DFT results

Task: estimate the DFT-HSE06 result for a (001) slab of radium palladium oxide Ra2PdO3 (Immm) (film 13.5 angstroms in thickness).
Answer: conduction band minimum below the vacuum level 1.26 eV

Task: estimate the PET-OMat-S (machine-learned potential) result for neutral antisite Si on the Ru sublattice (Si_Ru) in magnesium ruthenium silicide MgRuSi4 (Fmmm) (pure-element reservoirs, 24-atom supercell).
Answer: defect formation enthalpy ΔHf 4.28 eV